{"formula": "Nb3Pb/CdZnTe2(001) contact", "xc": "r2SCAN meta-GGA", "interfacial energy γ [J/m^2]": 0.50}
{"formula": "NaNbO3–Y0.5La0.5GaO3 heterointerface, (001) orientation, at the in-plane lattice constant of Y0.5La0.5GaO3", "xc": "a dielectric-dependent hybrid + SOC", "remark": "this method failed a lab check: barrier for electrons", "conduction band offset Ec(La0.5Y0.5GaO3) − Ec(NaNbO3) [eV]": 2.642}